Ga₆P₃AsSb₂ (space group P3m1, #156), substitutional Se impurity at the Sb site (site 2 of 2), 1 out of 6; hybrid DFT (HSE06); calculated widest band gap in the vicinity of the Fermi level: 0.221 eV; calculated HOMO-LUMO gap: 0.000 eV
BaCuGa₂ (space group Cmcm, #63); DFT (PBEsol); θ_D^el: 247.0 K
SrCo₂Ga₅ (space group Immm, #71), (100) facet, 4.0 Å thick layer; hybrid DFT (HSE06) (remark: doubtful: it includes the strain energy of another functional's geometry); surface energy: 1.13 J/m²
Na₂AuSn₃ (space group P6₃/mmc, #194), substitutional W impurity at the Na site (6-fold site), 1 out of 8; DFT (LDA) (remark: doubtful); total spin moment m_s of the cell: 0.462 Bohr magnetons; highest spin magnetic moment among all atomic sites: 0.335 Bohr magnetons
Sc₃TaCo₄ (space group P4/mmm, #123); DFT (r2SCAN); DOS within ~0.4 eV of E_F: 0.434 states/eV per atom; spin polarization around the Fermi energy: 55.04 %; highest spin magnetic moment among all atomic sites: 1.269 Bohr magnetons
SrRh₂Sn₂ (space group I4/mmm, #139), (101) facet, 8.2 Å thick layer; hybrid DFT (HSE06) (remark: doubtful: it includes the strain energy of another functional's geometry); surface energy: 1.15 J/m²
Hf₂CBi (space group P6₃/mmc, #194), (11-20) facet, 5.1 Å thick layer; AM05 (remark: doubtful: it includes the strain energy of another functional's geometry); surface energy: 1.92 J/m²
Nb₄V₂C₃ (space group P31m, #157), (10-10) facet, 9.1 Å thick layer; DFT (r2SCAN); work function: 3.36 eV
PdSO₄ (space group C2/c, #15), substitutional H impurity at the O site (site 2 of 2), 1 out of 32; DFT (r2SCAN); total spin moment m_s of the cell: 1 Bohr magnetons; highest spin magnetic moment among all atomic sites: 0.632 Bohr magnetons
NbTe₂ (space group P6₃/mmc, #194), nanosheet, layer number N = 1; rev-vdW-DF2; DOS within ~0.2 eV of E_F: 0.782 states/eV per atom
Sc4TiIn5 (space group P4/mmm), (101) surface, 9.3 Å film; SOGGA; DOS within ~0.2 eV of E_F: 0.943 states/eV per atom; spin polarization around the Fermi energy: 12.59 %; highest spin magnetic moment among all atomic sites: 0.388 Bohr magnetons
ordered Mg₀.₅Zn₀.₅HfPt₂ (space group R-3m, #166); DFT (LDA); DOS within ~0.2 eV of E_F: 0.498 states/eV per atom
Ta₂Cr (space group I4/mmm, #139), (001) facet, 9.7 Å thick layer; DFT (r2SCAN); DOS within ~0.2 eV of E_F: 0.640 states/eV per atom
AlSiCN (space group P3m1), (11-20) surface, 6.2 Å film; HSEsol; calculated bandgap energy: 3.05 eV
YScTe₃ (space group P2₁/m, #11); DFT (PBEsol); bulk modulus K: 31 GPa
monoclinic NaNiO₂, (100) facet, 7.5 Å thick layer; DFT (r2SCAN); ionization potential (IP): 5.79 eV